DFT results

Within DFT (PBEsol), a neutral Zn vacancy (site 2 of 6) in Zn2SSe (Cm) (24-atom cell) (remark: doubtful) is found to have a net μ_spin per cell of 0.291 μB and a maximum site-projected spin moment of 0.036 μB.
Br substituting for Se (site 3 of 4) in In3GaSe4 (R3m) (1 in 16) was studied in HSE06+D3(BJ) (remark: doubtful: a missing or small moment may come from starting with too little spin, or none), where its net μ_spin per cell equals 0.000 μB and its maximum site-projected spin moment equals 0.000 μB.